the Cu adatom on fcc Cu(100), ideal cut by DFT-r2SCAN (remark: not checked against measurements) → harmonic TST rate prefactor ν0 8.4 THz, imaginary-mode frequency magnitude νi at the TS 2.4 THz
H/Si(001)-(2×1), band of the scissor of GeH2 bonded to two Si (2 modes per cell) at the reacting site before the step H* + H* → H2(g) (with one atom from each of two neighbouring top atoms that aren't dimerised (GeH-H and GeH-H); each site atom also has an outer H), A_cell = 2.4 nm² by DFT-PBEsol (remark: not checked against measurements; rough, from few k-points) → IR intensity per cell summed over both in-plane directions 20 km/mol
amorphous Ru50Ta50 with one Ru atom replaced by Ta, sample mean, one value per site by RPBE on r2SCAN geometries (remark: not checked against measurements; a learned potential made the glass; only 2 sites gave a value; sites were chosen for an easy hop of the host's atom) → attractive interaction energy with a neighbouring Ru vacancy (negative if repulsive) -0.04 eV, vacancy exchange barrier with a neighboring Ru vacancy 0.39 eV
second intermediate in the aqueous cleavage of the Si-O bond of Si(NH2)2(OH)-OSiH3 (a cluster model of silicon oxynitride) by water (helped by H3PO4), 3 further explicit waters, etchant at 1 mol/L, associative path; at this point: adduct by B3LYP-D4/C-PCM → silicon–oxygen separation along the bond to the leaving group 1.634 Å
SiMeCl3 adsorbed on Ru(0001), with a quarter layer of O in hcp hollows (2×2), molecular adsorption, coverage 0.99 nm⁻² by r2SCAN+rVV10 (remark: at best metastable, as a reacted form is lower in r2SCAN+rVV10) → E_def,surf 0.03 eV, adsorbate distortion energy 0.06 eV, interaction energy (E_int) of the distorted fragments, adsorbate and surface -0.96 eV, change in nonlocal dispersion energy on adsorption -0.49 eV
gaseous InH3(py), name: trihydrido(pyridine)indium by binary-encounter-Bethe (BEB) theory on Hartree-Fock orbitals with an ωB97M-V threshold (remark: not checked against measurements) → total electron-impact ionization cross section at 10 eV 0.145 Å², total electron-impact ionization cross section at 12 eV 1.17 Å², total electron-impact ionization cross section at 15 eV 3.10 Å², total electron-impact ionization cross section at 20 eV 6.40 Å², total electron-impact ionization cross section at 30 eV 11.4 Å², total electron-impact ionization cross section at 50 eV 15.8 Å²
the gas-phase reaction Zr(NEtMe)4 + H2O → Zr(NEtMe)3(OH) + HNEtMe by PBE0-D3(BJ) → magnitude of the imaginary frequency at the transition state 400 cm⁻¹, r‡(O···H), breaking 1.094 Å, r‡(Zr···N), breaking 2.235 Å, length of the incipient N-H bond at the first-order saddle point 1.461 Å, length of the incipient Zr-O bond at the first-order saddle point 2.372 Å
rock salt AlN with Lu on 25% of the cation sites, stress-free, one quasi-random Al36Lu12N48 cell by DFT (LDA) (remark: the same calculation in r2SCAN+rVV10 missed its lab check) → energy referenced to the wurtzite polymorph 195.9 meV per formula unit
solid Al(hfac)3, hypothetical molecular crystal isostructural with its chromium counterpart, space group P21/c, 4 formula units per primitive cell by rev-vdW-DF2 (remark: this method missed its lab check on differences between like compounds) → zero-point energy contribution to the sublimation enthalpy -4.0 kJ/mol
wurtzite Al0.67Sc0.33N doped with Hf (18.8% of cation sites), charge-compensated by cation vacancies (6.25% of cation sites), relaxed lattice parameters and positions (zero stress), one Al20Sc16Hf9N48 SQS, no configurational averaging by HSE06 on r2SCAN+rVV10 geometries (remark: this method missed its lab check) → computed energy gap (counting any defect levels) 2.80 eV
a-Al2O3 slab with 7.2 surface OH per nm², reaction O-[C4H12NSi]* + Mo(NMe2)4 → O-Mo(NMe2)3* + [C4H12NSi]NMe2 (Mo(NMe2)4 = tetrakis(dimethylamido)molybdenum) at a full inhibitor layer of bis(dimethylamino)dimethylsilane (bound by SiMe2(NMe2)2 + H* → SiC4H12N* + C2H7N; 1.8 per nm²), less one molecule per cell,, at a gas pressure of 10 Pa, in a 1.11 nm² simulation cell by transition-state theory on optB88-vdW//r2SCAN+rVV10 (remark: not checked against measurements; from a constrained structure, not a true saddle; its electronic state is in doubt; one patch of a glass that a learned potential made; the slab has a lower form; the true top may be higher; with estimated vibrations) → log10[k(250 °C)/s⁻¹] for the adsorbed precursor state reacting -11.9
amorphous SiO2 (1.4 free OH nm⁻²), one impact of a neutral 25 eV Ar atom, incident along the normal, on a line that passes 1.52 Å from O 3.6 Å below the top and 1.12 Å from O 6.3 Å below the top, slab at 0 K, at the moment of the greatest force on the projectile by r2SCAN molecular dynamics (remark: the total energy wasn't well conserved; one trajectory, not a mean; a learned potential made the glass) → E_kin of the projectile 1.88 eV